## clean α-Al$_{2}$O$_{3}$(0001) surface, ordered monolayer of the carboxylic acid C12H24O2 (R-COOH → RCOO* + H*, R = undecyl, H* on a surface anion)
optB88-vdW on rev-vdW-DF2 geometries results
remark: not checked against measurements; a small difference, which magnifies errors
ΔE$_{rxn}$ per additional molecule for a coverage change from 2.56 to 3.41 nm⁻² (exothermic if negative): -4.5 eV
ΔE$_{rxn}$ per additional molecule for a coverage change from 3.41 to 5.11 nm⁻² (exothermic if negative): -3.2 eV

## Al$_{3}$Hf$_{2}$ (space group No. 43), DFT-r2SCAN optimised structure, c$_{0}$ < a$_{0}$ < b$_{0}$
PBEsol + Boltzmann transport with a constant mean free path results
remark: the same calculation in r2SCAN missed its lab check
ordinary low-field Hall coefficient R$_{H}$ for B ∥ a at 295 K (negative for electrons): 4.73 ×10⁻¹⁰ m³/C
ordinary Hall coefficient R$_{0}$ at 295 K in a weak field parallel to b (negative for electron-like carriers): 3.07 ×10⁻¹⁰ m³/C
ordinary part of the weak-field Hall coefficient at 295 K for H//c (R$_{H}$ < 0 if electron-like): 6.09 ×10⁻¹⁰ m³/C
direction-averaged ordinary low-field Hall coefficient R$_{H}$ at 295 K (negative for electrons): 4.63 ×10⁻¹⁰ m³/C